Computed values

AlNiP (space group P-6m2) was studied in r2SCAN, where its enthalpy of formation equals -0.29 eV per atom. Ba1 O3 Zn2 (space group Immm) was studied in LDA, where its enthalpy of formation equals -2.15 eV per atom. Within optB88-vdW, B11 TiAu (space group P4/nmm) (remark: doubtful: it includes the strain energy of another functional's geometry) is found to have an enthalpy of formation of -0.45 eV per atom. ordered Na<sub>0.5</sub>Li<sub>0.5</sub>AgSrS<sub>2</sub> (space group Cm) was studied in PET-OMat-S (machine-learned potential), where its enthalpy of formation equals -1.24 eV per atom. Within SCAN, Al2 Nb1 Rh1 (space group P4/mmm) (remark: doubtful: it includes the strain energy of another functional's geometry) is found to have an enthalpy of formation of -0.85 eV per atom. Sc2Cd2C (space group R-3m) was studied in r2SCAN+D3(BJ)+SOC (remark: doubtful: it includes the strain energy of another functional's geometry), where its enthalpy of formation equals -0.46 eV per atom. Within PET-OMat-S (machine-learned potential), TaNbPd2 (space group P4/mmm) is found to have an enthalpy of formation of -0.30 eV per atom. Ca1 O1 S3 Sr3 (space group P4/mmm) was studied in r2SCAN, where its enthalpy of formation equals -2.42 eV per atom. Within PBEsol, As1 Be1 P1 Pb1 (space group I2<sub>1</sub>2<sub>1</sub>2<sub>1</sub>) is found to have an enthalpy of formation of 0.00 eV per atom. Within HSE06, KAgCl2 (space group R-3m) is found to have an enthalpy of formation of -1.31 eV per atom. Ga1 In5 S3 Se3 (space group P3m1) was studied in r2SCAN+D3(BJ), where its enthalpy of formation equals -0.70 eV per atom. Within PBEsol, Cs2BaCaZnSe4 (space group Cm) is found to have an enthalpy of formation of -1.40 eV per atom. ordered GeBiTe<sub>0.5</sub>Se<sub>2.5</sub> (space group Cm) was studied in r2SCAN+D3(BJ), where its enthalpy of formation equals -0.34 eV per atom. As1 B5 N3 P1 (space group Amm2) was studied in r2SCAN, where its enthalpy of formation equals -0.44 eV per atom. Ni1 Pd1 Ti4 (space group P4/mmm) was studied in r2SCAN, where its enthalpy of formation equals -0.38 eV per atom. La1 Rh1 Sn3 (space group I4mm) was studied in revTPSS, where its enthalpy of formation equals -0.73 eV per atom. F2 Ge1 Pb2 Te2 (space group P-4m2) was studied in r2SCAN, where its enthalpy of formation equals -1.13 eV per atom. Within MS-B86bl, ordered PtSi<sub>0.75</sub>Ge<sub>0.25</sub> (space group Pm) is found to have an enthalpy of formation of -0.64 eV per atom. Within r2SCAN+SOC, AgMg2Ga (space group R3m) is found to have an enthalpy of formation of -0.08 eV per atom. Within r2SCAN+D3(BJ), ordered YOI<sub>0.75</sub>Br<sub>0.25</sub> (space group Cm) is found to have an enthalpy of formation of -3.16 eV per atom. Within vdW-DF3-opt1, ordered In<sub>0.25</sub>Ga<sub>0.75</sub>P<sub>0.25</sub>As<sub>0.75</sub> (space group Pmm2) is found to have an enthalpy of formation of -0.28 eV per atom. Within PET-OMat-S (machine-learned potential), MgCdGe2P4 (space group I-4) is found to have an enthalpy of formation of -0.22 eV per atom. K1 O2 Sb1 (space group C2/c) was studied in r2SCAN+rVV10 (remark: doubtful: it includes the strain energy of another functional's geometry), where its enthalpy of formation equals -1.69 eV per atom. Within PET-MAD-S 1.6 (machine-learned potential), Y2Ag2TeSe3 (space group Cm) is found to have an enthalpy of formation of -1.36 eV per atom. Within SCAN, Be1 Na1 P1 (space group P-6m2) is found to have an enthalpy of formation of -0.58 eV per atom. Within revTPSS, Ca2 In1 Pd3 (space group R-3m) (remark: doubtful: it includes the strain energy of another functional's geometry) is found to have an enthalpy of formation of -0.66 eV per atom. Be1 Cd6 S7 (space group R3m) was studied in PET-MAD-S 1.6 (machine-learned potential), where its enthalpy of formation equals -0.82 eV per atom. Cd1 Li4 N2 (space group R-3m) was studied in MS1, where its enthalpy of formation equals -0.30 eV per atom. Al7As4Sb3 (space group R3m) was studied in r2SCAN+rVV10 (remark: doubtful: it includes the strain energy of another functional's geometry), where its enthalpy of formation equals -0.40 eV per atom. Al2 Y3 Zn1 (space group P4/mmm) was studied in PET-MAD-S 1.6 (machine-learned potential), where its enthalpy of formation equals -0.45 eV per atom. Within AM05, Bi1 In3 Te4 Zn1 (space group P1) (remark: doubtful: it includes the strain energy of another functional's geometry) is found to have an enthalpy of formation of -0.25 eV per atom. Au1 Br3 Cl1 K1 Rb1 (space group Pm) was studied in PBEsol, where its enthalpy of formation equals -1.22 eV per atom.